Si3CO8 [C2] was studied in PBEsol, where its CBM effective mass equals 0.53 m_e.
Within r2SCAN, ordered CsSnCl1.5Br1.5 [P4mm] is found to have a CBM effective mass of 0.17 m_e.
TiSiO4 [P2_1] was studied in PBE (remark: doubtful), where its CBM effective mass equals 2.27 m_e.
Within PBEsol, Y2O3 [P2_1/m] ((010) plane strained biaxially by +1.5%, remaining dimensions unchanged) is found to have a CBM effective mass of 1.02 m_e.
BaAl2HfO6 [I-42m] was studied in PBE, where its CBM effective mass equals 1.71 m_e.
Within PBE+D3(BJ), PbSi5C6 [P31m] is found to have a CBM effective mass of 0.36 m_e.
Cd2Zn3S5 [R3m] (+3.6% biaxial strain in the (0001) plane) was studied in PBE, where its CBM effective mass equals 0.13 m_e.
HgPbSeTe [R3m] was studied in LAK, where its CBM effective mass equals 0.07 m_e.